Computed values

F6 Ga1 Sb1 (space group R-3) was studied in r²SCAN, where its formation enthalpy equals -2.6 eV per atom.